Simulation summary

hexagonal C3Hf4Pd (space group No. 194), (0001)-oriented surface by DFT (r2SCAN) -> surface energy per unit area 1.72 J m⁻²
triclinic Al3GaO6 (space group No. 2), (001)-oriented surface by DFT (r2SCAN) -> surface energy per unit area 0.82 J m⁻²
monoclinic Mg5O6Zn (space group No. 12), (131)-oriented surface by DFT (r2SCAN) -> surface energy per unit area 1.05 J m⁻²
AgZn2AlTe4 (space group I-42m), (102) surface by r²SCAN+rVV10 -> surface energy per unit area 0.45 J m⁻²